We ran hybrid DFT (HSE06) on barium-site palladium (Pd_Ba) in rhombohedral TiBaO3 (space group R3m) (chemical potentials referenced to the elemental phases) (remark: a hybrid suits this metal reservoir poorly; not checked against measurements) and found that its formation energy with Fermi level at valence band top (charge -2) is 13.24 eV.

We ran r2SCAN with HSE06 band edges on aluminum-site scandium (Sc_Al) in rhombohedral AlLaO3 (optimal growth conditions for doping, Sc at -8.01 eV and Al at -6.91 eV on a chemical-potential scale where the pure elements are 0) (remark: not checked against measurements) and found that its formation energy with Fermi level at valence band top (charge 0) is 0.73 eV and its formation energy with Fermi level in mid gap is 0.73 eV.

When lead-site rhodium (Rh_Pb) in galena (PbS) (optimal growth conditions for doping, Rh at -0.24 eV and Pb at -0.41 eV on a chemical-potential scale where the pure elements are 0) is calculated with r2SCAN+rVV10 with HSE06 band edges (remark: the defect may not keep this charge in a larger cell; not checked against measurements), the formation energy with Fermi level at valence band top (charge +3) is 1.95 eV and the formation energy with Fermi level at valence band top (charge +2) is 1.70 eV.

When sulfur-site tin (Sn_S) in zinc-blende ZnS (space group F-43m) (optimal growth conditions for doping, Sn at 0 eV and S at -1.97 eV on a chemical-potential scale where the pure elements are 0) is calculated with r2SCAN with HSE06 band edges (remark: not checked against measurements), the formation energy with Fermi level at valence band top (charge +2) is 0.70 eV, the formation energy with Fermi level at valence band top (charge +1) is 1.36 eV, the formation energy with Fermi level at valence band top (charge 0) is 2.98 eV, the formation energy with Fermi level at valence band top (charge -1) is 5.28 eV, the formation energy with Fermi level at valence band top (charge -2) is 8.33 eV and the formation energy with Fermi level in mid gap is 2.98 eV.

We ran r2SCAN+rVV10 with HSE06 band edges on selenium-site antimony (Sb_Se) in ZnMgSe2 (space group P-4m2) (atomically ordered alloy, growth limit most favourable to defect formation, antimony and selenium chemical potentials of 0 and -1.54 eV, respectively, measured from the elements) (remark: not checked against measurements) and found that its formation energy with Fermi level at valence band top (charge +2) is 0.65 eV, its formation energy with Fermi level at valence band top (charge +1) is 0.98 eV, its formation energy with Fermi level at valence band top (charge 0) is 1.60 eV, its formation energy with Fermi level at valence band top (charge -1) is 3.21 eV and its formation energy with Fermi level in mid gap is 1.60 eV.

We ran r2SCAN with HSE06 band edges on gallium-site niobium (Nb_Ga) in AlGa3P4 (space group P-43m) (atomically ordered alloy, growth limit most favourable to defect formation, niobium and gallium chemical potentials of -1.22 and -0.06 eV, respectively, measured from the elements) (remark: not checked against measurements) and found that its formation energy with Fermi level at valence band top (charge +2) is 1.82 eV, its formation energy with Fermi level at valence band top (charge +1) is 2.03 eV, its formation energy with Fermi level at valence band top (charge 0) is 2.78 eV, its formation energy with Fermi level at valence band top (charge -1) is 5.00 eV and its formation energy with Fermi level in mid gap is 2.78 eV.

We ran r2SCAN with HSE06 band edges on interstitial Cr in YAG (Y3Al5O12) (space group Ia-3d) (in the growth that favours it most, with chemical potentials relative to the elements of 0 eV for Cr) (remark: a lower state may be missing; not checked against measurements) and found that its formation energy with Fermi level at valence band top (charge +2) is -2.80 eV, its formation energy with Fermi level at valence band top (charge +1) is 1.72 eV and its formation energy with Fermi level at valence band top (charge 0) is 7.77 eV.

We ran r2SCAN+rVV10 with HSE06 band edges + a hydrogenic model with r2SCAN's band mass on sulfur-site iodine (I_S) in 1T-HfS2 (optimal growth conditions for doping, I at -1.06 eV and S at -1.85 eV on a chemical-potential scale where the pure elements are 0) (remark: not converged with the cell's size; not checked against measurements) and found that its formation energy with Fermi level at valence band top (charge 0) is 0.78 eV.

When magnesium-site cobalt (Co_Mg) in Zn7MgSe8 (space group F-43m) (atomically ordered alloy, growth limit most favourable to defect formation, cobalt and magnesium chemical potentials of -0.13 and -2.42 eV, respectively, measured from the elements) is calculated with r2SCAN with HSE06 band edges (remark: not converged with the cell's size; not checked against measurements), the formation energy with Fermi level at valence band top (charge +1) is -0.23 eV.

We ran r2SCAN with HSE06 band edges on lead-site palladium (Pd_Pb) in TiZrPb2O6 (space group R3m) (substitutional 3a site bonded to 9 O, mean bond length at the site 2.77 Å, chemical-potential limit that minimises the formation energy, μ_Pd − μ_Pd(elemental) = 0 eV, μ_Pb − μ_Pb(elemental) = -1.25 eV) (remark: a lower state may be missing; not checked against measurements) and found that its formation energy with Fermi level at valence band top (charge 0) is 1.13 eV, its formation energy with Fermi level at valence band top (charge -1) is 3.53 eV, its formation energy with Fermi level at valence band top (charge -2) is 6.09 eV and its formation energy with Fermi level in mid gap is 1.13 eV.

When zinc-site niobium (Nb_Zn) in Zn3MgSe4 (space group P-43m) (atomically ordered alloy, growth limit most favourable to defect formation, niobium and zinc chemical potentials of -0.35 and -0.17 eV, respectively, measured from the elements) is calculated with r2SCAN with HSE06 band edges (remark: not checked against measurements), the formation energy with Fermi level at valence band top (charge +2) is -0.43 eV, the formation energy with Fermi level at valence band top (charge +1) is 0.29 eV, the formation energy with Fermi level at valence band top (charge 0) is 2.65 eV, the formation energy with Fermi level at valence band top (charge -1) is 5.73 eV, the formation energy with Fermi level at valence band top (charge -2) is 8.75 eV and the formation energy with Fermi level in mid gap is 1.61 eV.

When the palladium interstitial (Pd_i) in ZnTe (space group F-43m) (under the most favourable growth conditions for the dopant, Δμ_Pd = -0.44 eV relative to the elemental phase) is calculated with r2SCAN+rVV10 with HSE06 band edges (remark: a lower state may be missing; the defect may not keep this charge in a larger cell; not checked against measurements), the formation energy with Fermi level at valence band top (charge +3) is 2.03 eV and the formation energy with Fermi level at valence band top (charge +2) is 1.55 eV.

We ran r2SCAN with HSE06 band edges on Er on Zr's site in HfZrO4 (space group P21) (an ordered alloy, in the growth that favours it most, with chemical potentials relative to the elements of -8.1 eV for Er and -9.04 eV for Zr) (remark: the guest's 4f shell is frozen; not checked against measurements) and found that its formation energy with Fermi level at valence band top (charge +1) is 0.99 eV, its formation energy with Fermi level at valence band top (charge -1) is 2.48 eV and its formation energy with Fermi level in mid gap is -0.37 eV.

When antimony-site boron (B_Sb) in AlGaSb2 (space group P-4m2) (atomically ordered alloy, growth limit most favourable to defect formation, boron and antimony chemical potentials of -0.07 and -0.41 eV, respectively, measured from the elements) is calculated with r2SCAN+rVV10 with HSE06 band edges (remark: not checked against measurements), the formation energy with Fermi level at valence band top (charge -2) is 2.92 eV and the formation energy with Fermi level in mid gap is 1.83 eV.

We ran hybrid DFT (HSE06) on yttrium-site chromium (Cr_Y) in trigonal YOF (chemical potentials referenced to the elemental phases) (remark: a hybrid suits this metal reservoir poorly; not checked against measurements) and found that its formation energy with Fermi level at valence band top (charge -1) is 9.27 eV, its formation energy with Fermi level at valence band top (charge -2) is 15.27 eV and its formation energy with Fermi level at valence band top (charge -3) is 21.85 eV.

We ran r2SCAN with HSE06 band edges on the arsenic interstitial (As_i) in antiferroelectric ZrPbO3 (under the most favourable growth conditions for the dopant, Δμ_As = -0.07 eV relative to the elemental phase) (remark: a lower state may be missing; not checked against measurements) and found that its formation energy with Fermi level at valence band top (charge +4) is -4.01 eV, its formation energy with Fermi level at valence band top (charge +3) is -2.73 eV, its formation energy with Fermi level at valence band top (charge +2) is -0.56 eV, its formation energy with Fermi level at valence band top (charge +1) is 1.79 eV, its formation energy with Fermi level at valence band top (charge 0) is 4.14 eV and its formation energy with Fermi level at valence band top (charge -1) is 6.43 eV.

When cadmium-site strontium (Sr_Cd) in zinc-blende CdS (space group F-43m) (optimal growth conditions for doping, Sr at -4.89 eV and Cd at -1.61 eV on a chemical-potential scale where the pure elements are 0) is calculated with r2SCAN with HSE06 band edges (remark: not checked against measurements), the formation energy with Fermi level at valence band top (charge +2) is 1.16 eV, the formation energy with Fermi level at valence band top (charge 0) is 1.01 eV and the formation energy with Fermi level in mid gap is 1.01 eV.

When Ru on Ge's site in Ge4SeS3 (space group P-1) (an ordered alloy, on the 2i site with 3 S neighbours at a mean 2.44 Å, in the growth that favours it most, with chemical potentials relative to the elements of -1.02 eV for Ru and 0 eV for Ge) is calculated with r2SCAN+rVV10 with HSE06 band edges (remark: not checked against measurements), the formation energy with Fermi level at valence band top (charge +1) is 2.44 eV, the formation energy with Fermi level at valence band top (charge 0) is 1.58 eV, the formation energy with Fermi level at valence band top (charge -1) is 2.60 eV, the formation energy with Fermi level at valence band top (charge -2) is 3.80 eV and the formation energy with Fermi level in mid gap is 1.58 eV.

When the silicon interstitial (Si_i) in romarchite (SnO) (under the most favourable growth conditions for the dopant, Δμ_Si = -3.29 eV relative to the elemental phase) is calculated with r2SCAN+rVV10 with HSE06 band edges + a hydrogenic model with r2SCAN's band mass (remark: an unsure finite-size correction; a lower state may be missing; not checked against measurements), the formation energy with Fermi level at valence band top (charge +1) is 4.63 eV and the formation energy with Fermi level at valence band top (charge 0) is 4.89 eV.

We ran r2SCAN with HSE06 band edges + a polaron self-interaction correction on aluminum-site zirconium (Zr_Al) in Al3InAs4 (space group P-43m) (atomically ordered alloy, growth limit most favourable to defect formation, zirconium and aluminum chemical potentials of -1.89 and -0.47 eV, respectively, measured from the elements) (remark: not checked against measurements) and found that its formation energy with Fermi level at valence band top (charge 0) is 2.33 eV.

When the iron interstitial (Fe_i) in Al2MgO4 spinel (space group Fd-3m) (under the most favourable growth conditions for the dopant, Δμ_Fe = 0 eV relative to the elemental phase) is calculated with r2SCAN with HSE06 band edges (remark: a lower state may be missing; not checked against measurements), the formation energy with Fermi level at valence band top (charge +2) is -2.65 eV, the formation energy with Fermi level at valence band top (charge +1) is 2.12 eV, the formation energy with Fermi level at valence band top (charge 0) is 8.34 eV, the formation energy with Fermi level at valence band top (charge -1) is 15.04 eV, the formation energy with Fermi level at valence band top (charge -2) is 22.79 eV and the formation energy with Fermi level in mid gap is 4.53 eV.

When zinc-site beryllium (Be_Zn) in inverse spinel SnZn2O4 (space group P4122) (substitutional 4a site bonded to 6 O, mean bond length at the site 2.13 Å, chemical-potential limit that minimises the formation energy, μ_Be − μ_Be(elemental) = -3.15 eV, μ_Zn − μ_Zn(elemental) = -0.48 eV) is calculated with r2SCAN with HSE06 band edges + a polaron self-interaction correction (remark: not checked against measurements), the formation energy with Fermi level at valence band top (charge +1) is 0.42 eV.